DFT results

crystal, space group, system, theory, remark, result
orthorhombic BaGdAuAl₃, "Fddd, #70", -, PBE+U, -, net magnetization 0.00 Bohr magnetons per atom
tetragonal Al₃C₂F, "P4̄m2, #115", -, DFT-r2SCAN, doubtful: it includes the strain energy of another functional's geometry, E_form -0.39 eV per atom
FeSi-type ruthenium monosilicide, "P2₁3, #198", -, DFT-PBEsol, -, lowest ω_opt(Γ) (< 0 if imaginary) 163.9 1/cm
EuAl2Si2, P-3m1, on the lattice of CaAl2Si2, DFT-PBEsol, -, average nearest-neighbor distance 2.597 Å; average Eu-site bond length (6 nearest neighbors) 3.005 Å
wurtzite aluminum antimonide, -, -, AM05, -, elastic stiffness coefficient c13 25.68 GPa; elastic stiffness coefficient c33 108.1 GPa; elastic stiffness coefficient c44 23.19 GPa
trigonal Pt₃Ni₅Ge₂Si₂, "P3m1, #156", -, DFT-PBE, -, density of electronic states g(E) within roughly 0.4 eV on either side of the Fermi level 0.427 states/eV per atom
monoclinic Tl₂BiSbTe₄, "C2/m, #12", -0.75% uniaxial strain along [100], DFT-PBE, -, volume per atom 35.1 Å³/atom
trigonal ScYAl₂O₆, "P3̄m1, #164", -, MACE-MPA-0+D3(BJ) (machine-learned potential), -, K0 181 GPa
orthorhombic LaZrNO₂, "Pmma, #51", -, DFT-r2SCAN, -, E_form -2.92 eV per atom
CuPt-ordered Ga2AsSb, R3m, on the lattice of Al2AsSb, DFT-PBE, doubtful, density of electronic states g(E) within roughly 0.2 eV on either side of the Fermi level 0.023 states/eV per atom
monoclinic HfSi₅N₈, "Pm, #6", -, GLLB-SC, -, hole effective mass mh* harmonically averaged over directions 1.369 mₑ
O'3-sodium nickel oxide, -, -3.6% biaxial strain in the (001) plane, DFT-r2SCAN, -, net magnetization 0.25 Bohr magnetons per atom